{"formula": "Ta4NbIr5", "sg": "P4/mmm", "xc": "r2SCAN", "ωp [eV]": 7.22, "rms electron group velocity at EF [×10⁵ m/s]": 6.77, "ρ0 × λ [×10⁻¹⁶ Ω m²]": 6.80, "ħω_p,min [eV]": 6.64, "largest principal plasma frequency [eV]": 7.49, "ρλ product along the best axis [×10⁻¹⁶ Ω m²]": 6.06}
{"formula": "DyAuSn", "sg": "P63mc", "xc": "r2SCAN", "bulk modulus B [GPa]": 87}
{"formula": "AlGaCu2Y", "sg": "No. 44", "xc": "r2SCAN", "formation energy from the elements [eV atom⁻¹]": -0.43}
{"formula": "Rh2WV", "sg": "No. 123", "xc": "r2SCAN", "V–Rh nearest-neighbor distance [Å]": 2.70, "W–Rh nearest-neighbor distance [Å]": 2.70}